{"formula": "layer of C adatoms on the Si-terminated (111) surface of C54-phase TiSi₂", "case": "slab cell with a surface area of 1.36 nm²", "xc": "RPBE//rev-vdW-DF2", "remark": "not checked against measurements", "adsorbate formation energy averaged over the layer, 0.7 nm⁻², with chemical potentials set by CH₄(g) and H₂(g) [eV]": 2.05, "adsorbate formation energy averaged over the layer, 4.4 nm⁻², with chemical potentials set by CH₄(g) and H₂(g) [eV]": 1.94}
{"formula": "methylated silica glass (SiCOH) with three Si atoms per methyl group (simulation cell Si₃₀C₁₀O₅₅H₃₀)", "case": "one Ne atom, transition-state geometry, bottleneck of one supercell, Si11O11 ring, centered 1.74 Å from the nearest atom of the pristine host, shortest guest–host distance 2.16 Å for Ne···H", "xc": "r²SCAN+rVV10", "remark": "the glass is a bond-switching model", "highest harmonic normal-mode frequency of the gas species with the glass network fixed [1/cm]": 250, "2nd highest harmonic eigenfrequency of the guest with the glass immobilised [1/cm]": 90}
{"formula": "tetragonal (P42/nmc) Hf₀.₅Zr₀.₅O₂ doped with 18.8 at.% Ge (cation basis)", "case": "fully relaxed, single Hf₁₃Zr₁₃Ge₆O₆₄ SQS", "xc": "r²SCAN+rVV10", "remark": "the tetragonal cell is distorted, and is tetragonal only on average", "volume per cation site [Å³]": 33.01}
{"formula": "pristine Mo(110)", "case": "reaction HfCp(NMe2)3 → C11H22HfN3* + H* (by C-H scission; HfCp(NMe2)3 = (cyclopentadienyl)tris(dimethylamido)hafnium), in-plane cell area 1.12 nm²", "xc": "r²SCAN+rVV10", "remark": "crowded by its periodic images", "transition-state Bader charge of the reacting Mo atom [e]": 0.17, "transition-state Bader charge of the reacting C atom [e]": 0.15, "transition-state Bader charge of the reacting H atom [e]": -0.17}
{"formula": "the reaction AlClI* → AlI* + Cl* on Al-terminated Al3Ti(110)", "xc": "optB88-vdW//rev-vdW-DF2", "remark": "the same calculation in rev-vdW-DF2 missed its lab check", "forward barrier Ea,fwd, referenced to the adsorbed reactant [eV]": 0.40}
{"formula": "amorphous In-Ga-Zn-O (In:Ga:Zn = 1:2:1)", "case": "Ga atom (neighbours O at 1.83, 1.83, 1.84 and 1.86 Å; nearest metal Zn at 3.09 Å; 4.48 Å from the defect) at an O vacancy (charge +1; the missing O was bonded to 3 Ga; nearest metals Ga at 1.8 Å, Ga at 1.8 Å, Ga at 2.4 Å, Ga at 3.3 Å and Zn at 3.4 Å)", "xc": "HSE06 on r²SCAN geometries", "remark": "a learned potential made the glass; this form is never the stable one in HSE06", "local s spin magnetization inside the PAW sphere [electrons]": 0.001, "p spin population ρp inside the atom's PAW sphere [electrons]": 0.001, "d spin density integrated over the atom's PAW sphere [electrons]": 0.001}
{"formula": "hexagonal SiC (4H, P6₃mc) with 3.0×10²¹ As atoms/cm³ occupying 6.25% of the Si positions", "case": "dopants: neutral and periodic, site: quasi-cubic, neighbors: 4 C, lattice: undoped r2SCAN, site symmetry: 3m, SOC: off", "xc": "LAK on r²SCAN geometries", "remark": "the same calculation in HSE06 missed its lab check; another form is close in energy, and other methods may prefer it", "theoretical band gap change of the undoped host at the same electron concentration in a jellium background [eV]": -0.080, "optical effective mass m*_opt of the dopant-free host with as many extra electrons and a uniform neutralizing background [m_0]": 0.517, "intraband plasma frequency of the pure host at equal electron doping with a homogeneous neutralizing background [eV]": 2.84}
{"formula": "HfSi", "sg": "Pnma", "case": "randomly placed Hf vacancies, 6.2 per 100 lattice sites, or 12% of the Hf sites", "xc": "r²SCAN on PBEsol geometries", "approximate percentage of the projected density of states at EF on Hf atoms [%]": 86, "approximate percentage of the projected density of states at EF on Si atoms [%]": 14}
{"formula": "a-HfO₂ (6.7 OH/nm²)", "case": "reaction O-H* + Hf(NMe2)4 → O-Hf(NMe2)3* + HNMe2 (Hf(NMe2)4 = tetrakis(dimethylamido)hafnium) at a full inhibitor layer of hexanethiol (bound by HexSH + OH* → C6H13S* + H2O; 4.2 per nm²), cell footprint 1.19 nm², gas pressure set to 10 Pa", "xc": "transition-state theory on r²SCAN+rVV10", "remark": "not checked against measurements; a higher saddle may lie on the way; from a constrained structure, not a true saddle; one patch of a glass that a learned potential made; the top may be a constrained point on the way into the layer; with estimated vibrations", "base-10 logarithm of the Arrhenius A factor for reaction from the adsorbed precursor state in s⁻¹ at 250 °C": 7.2, "log k (base 10, k in s⁻¹) for the surface reaction from the adsorbed state at 250 °C": -19.3}
{"formula": "amorphous In-Ga-Zn oxide (In:Ga:Zn = 2:2:1)", "case": "O atom (bonded to 2 In, 1 Ga and 1 Zn; to 1 In, 1 Ga and 1 Zn without the defect; 3.30 Å from the defect) at interstitial H (charge -1; as H on metal; nearest metals Zn at 1.6 Å, In at 2.1 Å, Ga at 2.7 Å, In at 2.8 Å and In at 3.3 Å)", "xc": "r2SCAN", "remark": "not checked against measurements; a learned potential made the glass; usually not the lowest form at this charge; includes a lasting rearrangement of the glass; without the cell's charged background, about 0.2 eV higher per unit of positive charge; with the core hole its sign may differ", "O 1s binding energy shift without final-state effects, relative to the O average in the defect-free film [eV]": 0.35, "initial-state O 1s core-level binding energy shift relative to the same atom in the defect-free structure [eV]": 0.26}
{"formula": "4H-SiC(0001) with bilayer-height steps and H termination away from the reaction site", "case": "reaction PH2* → PH* + H* (decomposition of an adsorbed fragment; the group's H moves to a surface C atom that is two bonds from its site) at two neighbouring atoms of a step's edge (C-PH2 and bare C), in-plane supercell area 2.62 nm²", "xc": "ωB97M-V//r²SCAN+rVV10 with a CCSD(T) cluster correction", "remark": "r2SCAN+rVV10 missed its lab check on barriers", "Ea from the start of the path [eV]": 0.69, "Ea,rev [eV]": 1.79}
{"formula": "aqueous conversion of [Sr(H3SiO4)(H2O)6]⁺ (distorted dodecahedral, singlet, ligand bound by 1 O and 1 OH, protonated at O ×2 and coordinated O) to [Sr(H3SiO4)(H2O)6]⁺ (pentagonal bipyramidal, singlet, ligand bound by 1 O, protonated at O ×3)", "case": "ligand, in any protonation state: silicate", "xc": "PBE0-D3(BJ)/SMD//B3LYP-D4 with no outer waters", "remark": "not checked against measurements", "standard Gibbs free energy change at 25 °C [kJ mol⁻¹]": 4.1}